Simulation summary

formula, symmetry, system, functional, remark, result
non-crystalline La₂Si₂O₇, -, "reaction La-O + NH3 → La-NH2 + H-O of one molecule with one La-O bond, at a representative 2.68 Å La–O bond, with the attacked La coordinated by 7 O, and the leaving O by 1 Si and 3 La at 88°, 102° and 105° to that bond", r2SCAN+rVV10, "barely checked against measurements; a learned potential made the glass; other bonds change too; probably about 0.2 eV too low, to judge by coupled cluster on molecules; the search is unsure in glasses with a metal; includes a lasting rearrangement of the glass; a higher saddle may lie on the way", transition-state energy relative to the gas-phase molecule and pristine glass 1.73 eV
Ge, Fd3̄m, "cleavage along a (100) plane doped with Si at Ge sites, Si areal density 1.55 nm⁻², i.e. 1 per 4 in-plane primitive cells, uncharged cell, interlayer spacing 1.42 Å at the cut", r2SCAN, -, energy per unit area to pull the two half-crystals rigidly apart by 0.25 Å 0.207 J m⁻²; energy per unit area to pull the two half-crystals rigidly apart by 0.45 Å 0.604 J m⁻²; energy per unit area to pull the two half-crystals rigidly apart by 0.56 Å 0.871 J m⁻²; energy per unit area to pull the two half-crystals rigidly apart by 0.65 Å 1.096 J m⁻²; energy per unit area to pull the two half-crystals rigidly apart by 0.9 Å 1.682 J m⁻²; energy per unit area to pull the two half-crystals rigidly apart by 1.4 Å 2.575 J m⁻²